Relaxed structures from a DFT study of Ga on Si's site at the Si core of the Frank partial of vacancy type in SiC (P63mc)

They can include metastable forms and reference structures, such as a clean host or a free molecule. Learned potentials proposed many of the starting structures, and made any amorphous part.

The defect in the dipole's cell (C360GaSi359, charge -1), relaxed in r2SCAN:
720
Lattice="15.9459 -19.0004 0.0069 16.0182 19.0004 0.1043 0 0 12.3107" pbc="T T T"
C 14.194 -6.488 0.043
C 19.477 -6.553 0.059
Si 15.979 -5.93 0.057
Si 21.231 -5.872 0.066
C 16.024 -4.061 0.084
C 21.237 -4.016 0.079
C 10.708 -3.707 0.059
Si 17.788 -3.44 0.085
Si 12.547 -3.335 0.088
Si 22.971 -3.338 0.093
C 17.859 -1.568 0.107
C 23.069 -1.484 0.132
Si 16.123 -0.935 0.124
Si 21.302 -0.932 0.113
C 16.112 0.93 0.142
C 21.231 0.902 0.103
Si 19.513 1.544 0.112
C 8.989 2.866 0.113
C 24.696 3.13 0.113
C 14.292 3.411 0.139
C 19.492 3.417 0.105
Si 10.734 3.748 0.141
Si 21.259 3.97 0.097
Si 16.033 4.056 0.121
C 10.691 5.607 0.107
Si 7.121 5.748 0.063
C 16.012 5.93 0.103
Si 12.46 6.378 0.106
Si 17.775 6.567 0.095
C 7.131 7.656 0.062
C 12.47 8.257 0.09
Si 10.662 8.688 0.083
Si 15.995 9.077 0.084
C 10.665 10.57 0.068
C 12.688 -1.51 0.162
Si 10.979 -0.868 0.217
C 28.142 -0.337 0.157
Si 14.382 1.551 0.174
C 11.041 0.92 0.275
Si 24.319 1.349 0.319
Si 9.222 1.025 0.387
Si 6.358 0.23 1.224
C 8 -3.319 1.407
Si 4.462 -2.308 1.427
C 4.499 -0.358 1.355
C 16.792 -16.755 1.488
C 18.624 -14.201 1.525
C 13.24 -14.036 1.519
Si 15.036 -13.489 1.525
Si 20.411 -13.518 1.548
C 15.047 -11.57 1.547
C 9.735 -11.09 1.53
Si 13.29 -10.82 1.542
C 7.947 -8.386 1.507
Si 11.515 -8.146 1.541
C 6.167 -5.676 1.481
Si 7.972 -5.225 1.465
C 2.635 -2.905 1.459
Si 0.808 0.32 1.456
C 6.353 2.285 1.48
Si 2.67 2.877 1.479
C 20.406 -11.588 1.573
Si 18.611 -10.998 1.562
C 18.599 -9.099 1.577
C 13.268 -8.928 1.555
C 23.928 -8.744 1.601
Si 16.83 -8.458 1.573
Si 22.12 -8.306 1.593
C 16.841 -6.57 1.593
C 22.118 -6.442 1.603
C 11.519 -6.263 1.554
Si 18.607 -5.94 1.601
Si 13.338 -5.831 1.584
Si 23.869 -5.717 1.611
C 18.636 -4.07 1.62
C 13.395 -3.982 1.623
C 23.845 -3.907 1.617
Si 15.179 -3.418 1.628
Si 20.386 -3.411 1.623
Si 9.817 -3.01 1.601
Si 25.485 -2.964 1.61
C 29.127 -2.951 1.61
C 20.457 -1.556 1.647
Si 24.203 -1.101 1.618
Si 18.713 -0.938 1.65
C 30.932 -0.313 1.596
C 25.304 0.432 1.612
Si 27.215 0.512 1.616
Si 22.189 1.506 1.613
C 27.379 2.516 1.61
Si 29.193 3.023 1.61
Si 8.04 3.309 1.627
C 22.096 3.366 1.64
Si 23.883 3.82 1.649
Si 18.647 4.049 1.648
C 8.032 5.22 1.614
C 23.936 5.665 1.633
C 13.373 5.843 1.647
C 18.644 5.927 1.634
Si 25.759 6.011 1.631
Si 9.78 6.1 1.638
Si 15.128 6.536 1.64
Si 20.423 6.495 1.628
C 9.801 7.984 1.624
Si 7.986 8.378 1.603
C 15.125 8.423 1.625
C 20.422 8.383 1.617
Si 23.996 8.722 1.62
Si 13.331 8.945 1.626
Si 18.66 9.071 1.618
C 13.32 10.845 1.611
C 18.646 10.972 1.607
Si 11.511 11.31 1.604
Si 22.205 11.412 1.605
Si 16.862 11.629 1.607
C 11.495 13.23 1.595
C 16.847 13.551 1.596
Si 13.225 14.087 1.603
Si 18.643 14.17 1.586
Si 14.985 16.746 1.588
C 15.27 -1.554 1.664
Si 13.546 -0.914 1.698
C 13.563 0.928 1.726
C 18.68 0.926 1.656
Si 16.952 1.561 1.674
C 11.678 3.323 1.69
C 16.895 3.438 1.659
Si 13.41 3.991 1.675
C 9.948 -1.178 1.786
Si 11.826 1.508 1.787
C 8.764 -0.069 2.037
C 7.285 -0.562 2.608
Si 7.183 -2.512 2.901
Si 3.575 0.304 2.931
C 14.055 -16.693 3.038
Si 15.881 -16.1 3.034
Si 8.849 -7.849 3.045
C 8.834 -5.949 3.021
Si 5.316 -4.95 3.013
C 5.35 -3.005 2.974
C 1.735 -0.327 2.979
C 3.593 2.236 3.008
Si 5.408 2.908 3.029
C 15.921 -14.173 3.059
Si 17.718 -13.557 3.068
Si 12.391 -13.293 3.063
C 17.722 -11.638 3.095
C 12.392 -11.378 3.078
Si 15.946 -10.97 3.09
Si 21.268 -10.885 3.12
Si 10.642 -10.566 3.07
C 15.937 -9.074 3.106
C 21.254 -8.999 3.127
C 10.604 -8.673 3.075
Si 14.179 -8.365 3.1
Si 19.475 -8.436 3.121
Si 24.803 -8.04 3.145
C 14.194 -6.487 3.121
C 19.48 -6.55 3.137
C 24.805 -6.174 3.147
Si 15.98 -5.93 3.134
Si 21.236 -5.867 3.143
Si 10.661 -5.571 3.093
Si 26.522 -5.255 3.147
C 10.708 -3.707 3.136
C 26.493 -3.327 3.146
Si 28.171 -2.331 3.143
C 28.101 -0.273 3.148
Si 29.979 0.349 3.132
C 5.388 4.872 3.08
Si 7.122 5.748 3.14
C 7.131 7.655 3.14
C 10.668 10.566 3.145
C 21.306 10.845 3.145
C 15.978 10.978 3.149
Si 14.179 11.551 3.149
Si 19.542 11.583 3.143
C 14.154 13.488 3.141
C 19.533 13.504 3.127
Si 15.935 14.183 3.134
C 15.916 16.111 3.124
Si 17.737 16.747 3.103
C 16.025 -4.061 3.162
C 21.249 -4.006 3.155
Si 17.789 -3.438 3.163
Si 12.547 -3.335 3.165
Si 22.99 -3.319 3.152
C 17.858 -1.567 3.187
C 12.686 -1.51 3.239
C 23.149 -1.43 3.159
Si 16.125 -0.935 3.203
Si 21.351 -0.908 3.168
C 16.12 0.93 3.22
C 21.279 0.913 3.175
Si 24.489 1.253 3.211
Si 19.549 1.54 3.188
C 8.989 2.866 3.191
C 24.73 3.102 3.157
Si 26.557 3.325 3.154
C 14.293 3.411 3.216
C 19.495 3.416 3.185
Si 10.734 3.748 3.219
Si 21.259 3.971 3.182
Si 16.034 4.055 3.198
C 26.616 5.258 3.162
C 10.691 5.607 3.184
C 21.281 5.843 3.17
C 16.012 5.929 3.18
Si 23.078 6.332 3.167
Si 12.461 6.377 3.183
Si 17.775 6.566 3.172
C 23.078 8.209 3.16
C 12.471 8.254 3.168
C 17.771 8.46 3.159
Si 10.664 8.686 3.161
Si 21.324 8.952 3.156
Si 15.996 9.076 3.161
Si 10.978 -0.868 3.295
Si 14.387 1.551 3.252
C 11.04 0.92 3.352
Si 9.221 1.025 3.465
Si 6.359 0.23 4.302
C 4.501 -0.358 4.433
Si 7.972 -5.225 4.543
C 7.999 -3.319 4.484
C 2.637 -2.905 4.537
Si 4.463 -2.308 4.504
Si 0.801 0.321 4.53
C 16.793 -16.755 4.567
C 18.624 -14.201 4.603
C 13.245 -14.033 4.598
Si 15.039 -13.487 4.603
Si 20.411 -13.519 4.627
C 15.049 -11.568 4.625
C 9.736 -11.093 4.606
Si 18.611 -10.997 4.64
Si 13.292 -10.82 4.62
C 13.268 -8.927 4.633
C 7.949 -8.384 4.585
Si 11.516 -8.145 4.619
C 11.519 -6.263 4.632
C 6.167 -5.676 4.558
C 6.353 2.286 4.558
Si 2.67 2.877 4.557
C 20.405 -11.589 4.651
C 18.599 -9.098 4.655
C 23.927 -8.749 4.68
Si 16.831 -8.457 4.651
Si 22.121 -8.307 4.67
C 16.843 -6.569 4.671
C 22.119 -6.441 4.68
Si 18.609 -5.937 4.678
Si 13.338 -5.831 4.662
Si 23.868 -5.711 4.684
C 18.643 -4.066 4.696
C 13.394 -3.982 4.7
C 23.845 -3.895 4.688
Si 15.178 -3.418 4.705
Si 20.395 -3.403 4.695
Si 9.817 -3.01 4.679
Si 25.49 -2.96 4.687
C 29.121 -2.94 4.679
C 15.266 -1.554 4.74
C 20.485 -1.545 4.708
Si 24.23 -1.075 4.689
Si 18.73 -0.937 4.719
C 30.915 -0.31 4.662
C 25.362 0.44 4.68
Si 27.233 0.523 4.679
C 18.698 0.926 4.732
Si 22.268 1.471 4.722
Si 16.963 1.561 4.75
C 27.389 2.528 4.689
Si 29.199 3.028 4.687
Si 8.04 3.309 4.705
C 22.115 3.341 4.711
C 16.895 3.438 4.737
Si 23.897 3.794 4.697
Si 18.646 4.048 4.722
C 8.033 5.22 4.692
C 23.943 5.65 4.698
C 13.373 5.842 4.725
C 18.643 5.927 4.711
Si 25.763 6.005 4.701
Si 9.781 6.1 4.716
Si 15.129 6.536 4.717
Si 20.419 6.502 4.703
C 9.802 7.984 4.702
Si 7.986 8.375 4.682
C 15.126 8.422 4.703
C 20.419 8.388 4.695
Si 23.998 8.725 4.697
Si 13.332 8.942 4.703
Si 18.659 9.072 4.696
C 13.322 10.841 4.689
C 18.645 10.972 4.684
Si 11.513 11.304 4.685
Si 22.205 11.413 4.682
Si 16.862 11.629 4.685
C 11.499 13.219 4.679
C 16.848 13.55 4.673
Si 13.224 14.087 4.678
Si 18.644 14.17 4.663
Si 14.982 16.751 4.662
Si 13.544 -0.914 4.774
C 13.562 0.928 4.802
C 11.679 3.323 4.768
Si 13.411 3.991 4.752
C 9.948 -1.178 4.864
Si 11.826 1.508 4.864
C 8.764 -0.069 5.115
C 7.285 -0.562 5.686
Si 7.183 -2.512 5.979
Si 3.575 0.304 6.006
C 14.055 -16.693 6.117
Si 15.881 -16.1 6.113
C 15.921 -14.173 6.138
Si 17.718 -13.557 6.147
Si 12.389 -13.295 6.139
Si 10.642 -10.566 6.146
Si 8.849 -7.849 6.123
C 8.834 -5.949 6.1
Si 5.316 -4.95 6.091
C 5.35 -3.005 6.053
C 1.735 -0.328 6.053
Si 24.494 1.251 6.143
C 3.593 2.236 6.086
Si 5.408 2.908 6.107
C 17.722 -11.638 6.172
C 12.391 -11.379 6.155
Si 15.946 -10.97 6.168
Si 21.268 -10.885 6.198
C 15.937 -9.074 6.184
C 21.254 -8.999 6.204
C 10.604 -8.674 6.152
Si 14.179 -8.365 6.178
Si 19.475 -8.436 6.199
Si 24.803 -8.04 6.221
C 14.194 -6.487 6.199
C 19.48 -6.55 6.215
C 24.805 -6.173 6.22
Si 15.98 -5.93 6.212
Si 21.236 -5.867 6.219
Si 10.661 -5.571 6.171
Si 26.522 -5.255 6.225
C 16.025 -4.061 6.238
C 21.249 -4.005 6.23
C 10.708 -3.706 6.214
Si 17.789 -3.438 6.236
Si 12.547 -3.335 6.243
Si 22.99 -3.319 6.225
C 26.493 -3.327 6.225
Si 28.171 -2.331 6.217
C 23.149 -1.43 6.225
Si 21.351 -0.908 6.247
C 28.098 -0.273 6.206
Si 29.978 0.35 6.205
C 24.725 3.099 6.233
Si 26.555 3.323 6.231
Si 21.257 3.973 6.24
C 5.388 4.872 6.158
C 26.614 5.255 6.239
Si 7.122 5.748 6.219
C 21.28 5.844 6.238
Si 23.077 6.332 6.23
Si 17.775 6.566 6.248
C 7.131 7.655 6.219
C 23.078 8.208 6.233
C 12.471 8.254 6.245
C 17.771 8.46 6.237
Si 10.664 8.686 6.239
Si 21.324 8.952 6.232
Si 15.996 9.076 6.239
C 10.668 10.566 6.226
C 21.306 10.845 6.223
C 15.978 10.978 6.227
Si 14.179 11.551 6.225
Si 19.542 11.583 6.221
C 14.154 13.487 6.215
C 19.533 13.504 6.205
Si 15.935 14.182 6.21
C 15.916 16.11 6.197
Si 17.737 16.747 6.179
C 17.858 -1.567 6.252
C 12.686 -1.51 6.317
Si 16.124 -0.935 6.274
C 16.118 0.93 6.291
C 21.28 0.915 6.27
Si 19.548 1.542 6.271
Si 14.386 1.551 6.326
C 8.989 2.866 6.268
C 14.292 3.411 6.293
C 19.494 3.417 6.259
Si 10.734 3.748 6.296
Si 16.034 4.055 6.275
C 10.691 5.607 6.262
C 16.012 5.929 6.258
Si 12.461 6.377 6.261
Si 10.978 -0.868 6.372
C 11.04 0.92 6.429
Si 9.222 1.025 6.542
Si 6.358 0.229 7.38
C 4.499 -0.358 7.511
C 16.792 -16.755 7.645
C 6.167 -5.676 7.636
Si 7.972 -5.225 7.621
C 7.999 -3.319 7.562
C 2.635 -2.905 7.614
Si 4.462 -2.308 7.582
Si 0.808 0.32 7.603
C 6.353 2.285 7.635
Si 2.67 2.877 7.635
C 18.624 -14.201 7.681
C 13.239 -14.037 7.676
Si 15.035 -13.49 7.681
Si 20.411 -13.518 7.705
C 15.046 -11.57 7.702
C 20.405 -11.588 7.729
C 9.735 -11.091 7.681
Si 18.611 -10.998 7.717
Si 13.29 -10.821 7.698
C 18.599 -9.099 7.732
C 13.268 -8.928 7.711
Si 16.83 -8.458 7.729
C 7.947 -8.387 7.662
Si 22.12 -8.306 7.748
Si 11.515 -8.146 7.697
C 16.841 -6.57 7.748
C 11.519 -6.264 7.71
Si 13.338 -5.831 7.739
C 29.126 -2.951 7.748
C 30.931 -0.313 7.727
Si 27.21 0.512 7.744
Si 23.879 3.819 7.748
Si 18.643 14.17 7.741
Si 14.985 16.746 7.735
C 23.928 -8.745 7.76
C 22.117 -6.442 7.757
Si 18.607 -5.94 7.755
Si 23.868 -5.716 7.757
C 18.636 -4.07 7.772
C 13.394 -3.982 7.777
C 23.844 -3.906 7.759
Si 15.179 -3.418 7.782
Si 20.385 -3.411 7.767
Si 9.817 -3.01 7.757
Si 25.486 -2.965 7.764
C 15.27 -1.554 7.816
C 20.456 -1.556 7.767
Si 24.201 -1.104 7.764
Si 18.711 -0.938 7.788
C 25.291 0.435 7.756
C 18.677 0.926 7.806
Si 22.164 1.513 7.836
Si 16.949 1.561 7.825
C 27.376 2.515 7.768
Si 29.191 3.022 7.763
Si 8.04 3.309 7.782
C 11.678 3.323 7.846
C 16.894 3.438 7.814
C 22.09 3.37 7.784
Si 13.41 3.991 7.83
Si 18.646 4.05 7.798
C 8.033 5.22 7.77
C 23.935 5.663 7.763
C 13.373 5.843 7.803
C 18.644 5.927 7.788
Si 25.758 6.01 7.773
Si 9.78 6.1 7.794
Si 15.128 6.536 7.795
Si 20.423 6.496 7.78
C 9.801 7.984 7.78
Si 7.986 8.378 7.76
C 15.125 8.423 7.781
C 20.422 8.384 7.773
Si 23.996 8.721 7.773
Si 13.331 8.945 7.781
Si 18.66 9.071 7.773
C 13.32 10.845 7.767
C 18.646 10.972 7.762
Si 11.511 11.31 7.766
Si 22.205 11.412 7.76
Si 16.862 11.629 7.763
C 11.495 13.23 7.763
C 16.847 13.551 7.751
Si 13.225 14.087 7.752
C 9.948 -1.178 7.942
Si 13.545 -0.914 7.851
C 13.562 0.928 7.878
Si 11.826 1.508 7.941
C 8.764 -0.069 8.192
C 7.285 -0.562 8.764
C 5.35 -3.005 9.13
Si 7.183 -2.512 9.057
C 1.732 -0.327 9.132
Si 3.573 0.304 9.085
Si 24.308 1.348 9.062
C 14.044 -16.698 9.195
Si 15.878 -16.101 9.191
C 15.919 -14.174 9.215
Si 17.717 -13.558 9.224
Si 12.381 -13.295 9.215
C 17.721 -11.639 9.25
C 12.388 -11.381 9.233
Si 15.945 -10.97 9.245
Si 10.638 -10.569 9.225
C 10.603 -8.676 9.231
Si 8.849 -7.85 9.201
C 8.834 -5.95 9.177
Si 10.661 -5.571 9.248
Si 5.316 -4.95 9.168
C 28.139 -0.337 9.195
C 3.593 2.236 9.164
Si 5.409 2.908 9.184
C 5.388 4.871 9.236
Si 21.268 -10.883 9.277
C 15.937 -9.075 9.262
C 21.255 -8.995 9.284
Si 14.179 -8.366 9.256
Si 19.473 -8.437 9.277
Si 24.801 -8.031 9.303
C 19.477 -6.553 9.293
C 14.194 -6.488 9.276
C 24.802 -6.159 9.303
Si 15.979 -5.93 9.289
Si 21.231 -5.872 9.296
Si 26.516 -5.236 9.31
C 16.024 -4.061 9.316
C 21.236 -4.015 9.306
C 10.708 -3.707 9.292
Si 17.788 -3.44 9.315
Si 12.547 -3.335 9.32
Si 22.971 -3.337 9.285
C 26.483 -3.292 9.312
Si 28.182 -2.331 9.279
C 17.858 -1.568 9.333
C 23.068 -1.481 9.256
Si 21.3 -0.933 9.302
Si 29.998 0.338 9.261
C 21.221 0.902 9.34
Si 19.506 1.545 9.348
C 8.989 2.866 9.346
C 24.694 3.127 9.279
Si 26.533 3.335 9.292
C 19.49 3.418 9.341
Si 21.256 3.973 9.329
C 26.601 5.259 9.309
C 10.691 5.607 9.34
Si 7.121 5.748 9.296
C 21.28 5.84 9.325
C 16.012 5.93 9.335
Si 23.079 6.322 9.314
Si 12.46 6.378 9.339
Si 17.775 6.567 9.326
C 7.131 7.656 9.296
C 23.08 8.201 9.313
C 12.47 8.257 9.323
C 17.771 8.46 9.315
Si 10.662 8.688 9.317
Si 21.325 8.95 9.31
Si 15.995 9.077 9.317
C 10.665 10.57 9.303
C 21.307 10.843 9.3
C 15.978 10.979 9.304
Si 14.178 11.554 9.304
Si 19.542 11.582 9.298
C 14.153 13.492 9.295
C 19.532 13.503 9.282
Si 15.934 14.184 9.288
C 15.914 16.112 9.276
Si 17.735 16.747 9.258
C 12.688 -1.509 9.394
Si 10.979 -0.868 9.45
Si 16.123 -0.935 9.354
C 16.112 0.93 9.37
Si 14.382 1.551 9.404
C 14.291 3.411 9.371
Si 10.734 3.748 9.374
Si 16.032 4.056 9.353
C 11.041 0.92 9.507
Si 9.222 1.025 9.62
Si 6.358 0.23 10.457
C 8 -3.319 10.64
C 4.499 -0.358 10.588
C 16.79 -16.755 10.722
C 7.947 -8.388 10.74
C 6.167 -5.677 10.714
Si 7.972 -5.226 10.698
C 2.635 -2.905 10.692
Si 4.461 -2.308 10.66
Si 0.801 0.32 10.685
C 6.353 2.285 10.713
Si 2.669 2.876 10.712
C 18.623 -14.201 10.759
C 13.239 -14.029 10.753
Si 15.037 -13.487 10.758
Si 20.41 -13.518 10.782
C 15.046 -11.569 10.78
C 20.405 -11.589 10.806
C 9.731 -11.099 10.761
Si 18.61 -10.998 10.795
Si 13.289 -10.822 10.775
C 18.598 -9.1 10.81
C 13.268 -8.929 10.788
C 23.928 -8.744 10.836
Si 16.83 -8.459 10.806
Si 22.124 -8.297 10.826
Si 11.515 -8.146 10.774
C 16.84 -6.57 10.826
C 22.125 -6.426 10.835
C 11.519 -6.264 10.788
Si 18.606 -5.941 10.833
Si 13.338 -5.831 10.817
Si 23.877 -5.677 10.839
C 23.853 -3.84 10.843
Si 9.818 -3.01 10.834
C 29.12 -2.934 10.834
Si 25.485 -2.845 10.842
Si 23.929 -1.043 10.849
C 30.913 -0.312 10.817
Ga 27.495 0.576 10.834
C 23.926 0.78 10.849
C 27.332 2.605 10.845
Si 29.186 3.039 10.842
C 8.033 5.22 10.847
Si 7.985 8.379 10.837
C 13.32 10.846 10.845
C 18.645 10.972 10.84
Si 11.511 11.312 10.84
Si 22.205 11.412 10.838
Si 16.862 11.63 10.84
C 11.497 13.23 10.835
C 16.847 13.552 10.828
Si 13.223 14.094 10.833
Si 18.643 14.17 10.819
Si 14.981 16.749 10.817
C 18.636 -4.07 10.851
C 13.395 -3.982 10.855
Si 15.179 -3.418 10.86
Si 20.387 -3.415 10.85
C 15.27 -1.554 10.895
C 20.462 -1.556 10.863
Si 13.546 -0.914 10.93
Si 18.71 -0.94 10.875
C 18.664 0.924 10.888
Si 22.098 1.443 10.872
Si 16.94 1.56 10.906
Si 8.04 3.309 10.86
C 11.678 3.323 10.923
C 22.104 3.308 10.866
C 16.891 3.438 10.893
Si 23.886 3.776 10.854
Si 13.41 3.992 10.908
Si 18.642 4.051 10.879
C 23.931 5.633 10.854
C 13.373 5.843 10.881
C 18.643 5.929 10.867
Si 25.753 5.999 10.857
Si 9.78 6.101 10.871
Si 15.128 6.537 10.873
Si 20.42 6.5 10.86
C 9.8 7.985 10.857
C 15.125 8.424 10.858
C 20.421 8.386 10.851
Si 23.996 8.72 10.852
Si 13.331 8.946 10.859
Si 18.66 9.072 10.851
C 9.949 -1.178 11.019
C 13.562 0.928 10.957
Si 11.825 1.508 11.019
C 8.764 -0.069 11.27
C 7.285 -0.562 11.841
Si 7.183 -2.512 12.134
Si 5.316 -4.95 12.246
C 5.35 -3.005 12.208
C 1.731 -0.327 12.21
Si 3.573 0.304 12.162
C 3.593 2.236 12.241
C 14.045 -16.697 12.27
Si 15.878 -16.101 12.266
C 15.919 -14.174 12.292
Si 17.717 -13.558 12.301
Si 12.382 -13.295 12.298
C 17.721 -11.639 12.328
C 12.388 -11.38 12.311
Si 15.946 -10.97 12.323
Si 10.639 -10.569 12.302
C 15.937 -9.075 12.339
C 10.603 -8.676 12.307
Si 14.179 -8.365 12.333
Si 8.849 -7.85 12.278
C 8.834 -5.95 12.254
Si 10.661 -5.571 12.326
Si 5.409 2.908 12.262
C 5.388 4.871 12.313
Si 17.735 16.747 12.336
Si 21.268 -10.883 12.352
C 21.255 -8.995 12.358
Si 19.473 -8.437 12.354
Si 24.801 -8.031 12.374
C 24.802 -6.159 12.375
Si 26.516 -5.236 12.373
C 26.483 -3.292 12.37
Si 28.183 -2.33 12.391
Si 29.999 0.338 12.385
Si 26.535 3.336 12.403
C 26.602 5.26 12.402
C 21.281 5.838 12.395
Si 23.079 6.322 12.395
C 23.08 8.201 12.391
C 17.771 8.46 12.393
Si 21.325 8.95 12.388
C 21.307 10.843 12.378
C 15.978 10.979 12.382
Si 14.178 11.554 12.381
Si 19.542 11.582 12.376
C 14.153 13.493 12.372
C 19.532 13.503 12.36
Si 15.934 14.184 12.366
C 15.914 16.112 12.355
